According to RPBE, Ag at the symmetric [1-210] tilt grain boundary with (10-13) boundary plane in hcp Ru (solute coverage of one atom per 0.67 nm²) (remark: only its sign in r2SCAN was checked against measurements) has a Rice-Wang change in the work of separation per solute atom (negative if embrittling) (solute at its most stable site on either fracture surface) of -1.74 eV.
According to RPBE, Ru at the coincidence-site interface formed by joining Mo(110) to Ti(0001) (one solute atom per 1.05 nm², with Ti strained 1.4% and -0.6% to fit a 15:14 surface-cell match at 0.4° rotation) (remark: the same calculation in r2SCAN missed its lab check; an idealized interface, with no sites tried inside the Ti; the partner has distorted; may depend strongly on the coverage; a lower, rearranged form isn't counted; the host has moments that may be an artifact) has a Rice-Wang change in the work of separation per solute atom (negative if embrittling) (solute on the Mo fracture surface) of 1.57 eV.
At the r2SCAN level, the Cu(111)/Si-terminated 3C-SiC(111) coincidence interface containing Hf (one solute per 0.72 nm² of interface, lattice-matched at 13:9 surface cells with a 13.9° twist, mismatch strain of -1.4% and -1.4% taken up by SiC) (remark: this method missed its lab check; an idealized interface, with no sites tried inside the SiC; the conductor would break within itself first; includes a transfer of charge that parted faces wouldn't have) shows a Rice-Wang change in the work of separation per solute atom (negative if embrittling) (solute on the SiC fracture surface) of 0.93 eV and a change in the work of separation per area (solute on the SiC fracture surface) of 0.21 J/m².
At the r2SCAN level, Ni substituting for Al at the Σ5 (310)[001] symmetric tilt grain boundary in CsCl-type IrAl (one solute atom per 0.85 nm²) (remark: not checked against measurements) shows a Rice-Wang change in the work of separation per solute atom (negative if embrittling) (solute at its most stable site on either fracture surface) of 0.97 eV, a change in the work of separation per area (solute at its most stable site on either fracture surface) of 0.18 J/m² and a free-surface segregation energy from a substitutional site in bulk IrAl (negative if bound) (solute at its most stable site on either fracture surface) of 0.69 eV.
At the r2SCAN level, S-segregated Ir(111)/wz-AlN(000-1) coincidence interface, N-terminated (one solute per 0.77 nm² of interface, lattice-matched at 4:3 surface cells with a 30° twist, mismatch strain of 1% and 1% taken up by AlN) (remark: this method missed its lab check; an idealized interface, with no sites tried inside the AlN; the fracture surfaces are metastable; includes a transfer of charge that parted faces wouldn't have) shows a Rice-Wang change in the work of separation per solute atom (negative if embrittling) (solute on the AlN fracture surface) of -1.02 eV and a change in the work of separation per area (solute on the AlN fracture surface) of -0.21 J/m².
According to RPBE, Pt at the coincidence interface of Mo(110) with β-Si3N4(0001) (one solute atom per 1.05 nm², matched at 15:2 surface cells, rotated by 19.5°, Si3N4 strained by 3.6% and 1.5%) (remark: the same calculation in r2SCAN missed its lab check; an idealized interface, with no sites tried inside the Si3N4; the fracture surfaces are metastable) has a Rice-Wang change in the work of separation per solute atom (negative if embrittling) (solute on the Mo fracture surface) of 0.49 eV.
At the PBEsol level, interstitial B at the coincidence interface of Si-terminated CoSi2(111) with bcc Ta(110) (one solute atom per 1.22 nm², with Ta strained 0.5% and -1.5% to fit a 5:8 surface-cell match at 24.7° rotation) (remark: the same calculation in r2SCAN missed its lab check; an idealized interface, with no sites tried inside the Ta; it's nearly two separate defects in one place; on the faces it's nearly two separate defects; the conductor would break within itself first) shows a Rice-Wang change in the work of separation per solute atom (negative if embrittling) (solute on the CoSi2 fracture surface) of -0.04 eV.
At the PBEsol level, Sb at the Cu(111)/TiN(111) coincidence interface with N-terminated TiN (one solute per 0.66 nm² of interface, lattice-matched at 4:3 surface cells with a 30° twist, mismatch strain of -2.4% and -2.4% taken up by TiN) (remark: the same calculation in r2SCAN missed its lab check; an idealized interface, with no sites tried inside the TiN) shows a Rice-Wang change in the work of separation per solute atom (negative if embrittling) (solute on the Cu fracture surface) of -1.89 eV.
According to r2SCAN, Mg on the Sc site at the Σ11 (113)[1-10] symmetric tilt grain boundary in L1_2 Al3Sc (solute coverage of one atom per 1.11 nm²) (remark: not checked against measurements) has a Rice-Wang change in the work of separation per solute atom (negative if embrittling) (solute at its most stable site on either fracture surface) of -0.56 eV, a change in the work of separation per area (solute at its most stable site on either fracture surface) of -0.08 J/m² and a free-surface segregation energy from a substitutional site in bulk Al3Sc (negative if bound) (solute at its most stable site on either fracture surface) of -1.24 eV.
At the RPBE level, N at the Σ5 (210)[001] symmetric tilt grain boundary in fcc Au (one solute atom per 0.76 nm²) (remark: only its sign in r2SCAN was checked against measurements) shows a Rice-Wang change in the work of separation per solute atom (negative if embrittling) (solute at its most stable site on either fracture surface) of -0.67 eV.
According to PBEsol, interstitial C at the metastable form of the Σ5 (310)[001] symmetric tilt grain boundary in θ-CuAl2 (solute coverage of one atom per 0.91 nm²) (remark: not checked against measurements; a lower structure may exist; on the faces it's nearly two separate defects; the fracture surfaces are metastable) has a Rice-Wang change in the work of separation per solute atom (negative if embrittling) (solute at its most stable site on either fracture surface) of -0.23 eV.
According to RPBE, Ru at the coherent interface of Rh(111) with Ru(0001) (one solute atom per 0.75 nm², with Ru strained -0.6% and -0.6% to fit a 1:1 surface-cell match at 0° rotation) (remark: the same calculation in r2SCAN missed its lab check; an idealized interface, with no sites tried inside the Ru; the conductor would break within itself first) has a Rice-Wang change in the work of separation per solute atom (negative if embrittling) (solute on the Rh fracture surface) of -0.10 eV.
According to r2SCAN, C_i at the NiAl(110)/Ru(0001) CSL interface (one solute atom per 0.93 nm², with Ru strained -0.2% and -2.2% to fit a 8:15 surface-cell match at 30° rotation) (remark: this method missed its lab check; an idealized interface, with no sites tried inside the Ru; the conductor would break within itself first) has a Rice-Wang change in the work of separation per solute atom (negative if embrittling) (solute on the Ru fracture surface) of -0.62 eV and a change in the work of separation per area (solute on the Ru fracture surface) of -0.11 J/m².
At the r2SCAN level, molybdenum substituting for aluminum at the coincidence interface of NiAl(110) with body-centered cubic tantalum (110) (one solute atom per 0.70 nm², with Ta strained 0.1% and 0.1% to fit a 2:3 surface-cell match at 0° rotation) (remark: this method missed its lab check; an idealized interface, with no sites tried inside the Ta; the conductor would break within itself first) shows a Rice-Wang change in the work of separation per solute atom (negative if embrittling) (solute on the NiAl fracture surface) of 0.29 eV and a change in the work of separation per area (solute on the NiAl fracture surface) of 0.07 J/m².
At the rev-vdW-DF2 level, Ti at the coincidence interface of Rh(111) with two sheets of graphene (one solute atom per 0.81 nm², matched at 13:16 surface cells, rotated by 13.9°, graphene strained by -1.6% and -1.6%) (remark: the same calculation in r2SCAN missed its lab check; an idealized interface, with no sites tried inside the graphene) shows a Rice-Wang change in the work of separation per solute atom (negative if embrittling) (solute on the graphene fracture surface) of 6.57 eV.
According to RPBE, interstitial F at the coincidence interface of tetragonal MoSi2(110) with O-terminated α-quartz SiO2(0001) (one solute per 1.59 nm² of interface, lattice-matched at 9:7 surface cells with a 19° twist, mismatch strain of 4.4% and 4% taken up by SiO2) (remark: the same calculation in r2SCAN missed its lab check; an idealized interface, with no sites tried inside the SiO2; the partner has distorted; on the faces it's nearly two separate defects; the conductor would break within itself first; the fracture surfaces are metastable; the bare oxygen-rich face may have a lower form) has a Rice-Wang change in the work of separation per solute atom (negative if embrittling) (solute on the MoSi2 fracture surface) of -0.34 eV.
According to RPBE, the bcc Mo Σ19 (116)[1-10] symmetric tilt grain boundary containing Rh (solute coverage of one atom per 0.61 nm²) (remark: only its sign in r2SCAN was checked against measurements) has a Rice-Wang change in the work of separation per solute atom (negative if embrittling) (solute at its most stable site on either fracture surface) of -0.18 eV.
According to PBEsol, Ni solute atom in the Σ9 (114)/[1-10] symmetric tilt GB of face-centred cubic Rh (solute coverage of one atom per 1.23 nm²) (remark: only its sign in r2SCAN was checked against measurements; the fracture surfaces are metastable) has a Rice-Wang change in the work of separation per solute atom (negative if embrittling) (solute at its most stable site on either fracture surface) of -0.05 eV.
According to RPBE, Al at the coincidence interface of Ir(111) with N-terminated WC-type TaN(0001) (one solute atom per 1.02 nm², matched at 16:13 surface cells, rotated by 13.9°, TaN strained by 2.7% and 2.7%) (remark: the same calculation in r2SCAN missed its lab check; an idealized interface, with no sites tried inside the TaN; the fracture surfaces are metastable) has a Rice-Wang change in the work of separation per solute atom (negative if embrittling) (solute on the TaN fracture surface) of 0.93 eV.
At the PBEsol level, W (bcc) sigma-5 (210)[001] symmetric tilt boundary containing Ag (solute coverage of one atom per 0.90 nm²) (remark: only its sign in r2SCAN was checked against measurements) shows a Rice-Wang change in the work of separation per solute atom (negative if embrittling) (solute left where the cleavage finds it) of -0.48 eV.
At the RPBE level, substitutional W on Ni sites at the Σ11 (113)[1-10] symmetric tilt grain boundary of fluorite-type NiSi2 (solute coverage of one atom per 0.72 nm²) (remark: not checked against measurements; the cut leaves faces that lie above the crystal's plain ones) shows a Rice-Wang change in the work of separation per solute atom (negative if embrittling) (solute left where the cleavage finds it) of 1.35 eV.
At the r2SCAN level, interstitial F at the coincidence interface of tetragonal MoSi2(110) with TiN(001) (one solute atom per 1.06 nm², matched at 6:12 surface cells, rotated by 1.7°, TiN strained by 2.7% and -3.8%) (remark: this method missed its lab check; an idealized interface, with no sites tried inside the TiN) shows a Rice-Wang change in the work of separation per solute atom (negative if embrittling) (solute on the MoSi2 fracture surface) of -2.22 eV and a change in the work of separation per area (solute on the MoSi2 fracture surface) of -0.33 J/m².
At the PBEsol level, interstitial B at the coincidence interface of Pnma NiSi(010) with Ta-terminated WC-type TaN(0001) (one solute per 1.42 nm² of interface, lattice-matched at 5:19 surface cells with a 7.4° twist, mismatch strain of 3.5% and -3% taken up by TaN) (remark: the same calculation in r2SCAN missed its lab check; an idealized interface, with no sites tried inside the TaN; the conductor would break within itself first) shows a Rice-Wang change in the work of separation per solute atom (negative if embrittling) (solute on the NiSi fracture surface) of 0.03 eV.
According to RPBE, Sn at the Ru(0001)/Si-terminated 3C-SiC(111) coincidence interface (one solute per 0.76 nm² of interface, lattice-matched at 4:3 surface cells with a 30° twist, mismatch strain of 1.4% and 1.4% taken up by SiC) (remark: the same calculation in r2SCAN missed its lab check; an idealized interface, with no sites tried inside the SiC; includes a transfer of charge that parted faces wouldn't have) has a Rice-Wang change in the work of separation per solute atom (negative if embrittling) (solute on the SiC fracture surface) of -1.61 eV.